First-principles data

* RbTlCu2F6 (space group I422), at 4 GPa: DFT (LDA) calculated energy gap 0.00 eV
* Co2AlSi (space group Fm-3m), spins alternating (110) planes: OFR2 calculated energy gap 0.00 eV